Calculated properties

crystal; symmetry; system; functional; result
monoclinic Sc2RuGeSi; C2/m; (010) surface, thickness t = 8.1 Å; DFT (PBEsol); workfunction 4.04 eV
tetragonal Ca2RhPt3Ga4; P-4m2; neutral C_{i}, supercell size: 30 atoms; r2SCAN meta-GGA; max. displacement of host atoms 0.364 angstrom
monoclinic LiSnBr3; P21/m; -; HSE06 hybrid DFT; calculated direct gap Eg,dir 3.520 eV
monoclinic InTaOBr4; C2; sheet, 1 layer thick; r²SCAN+rVV10; hole eff. mass (directional harmonic avg.) 0.480 mₑ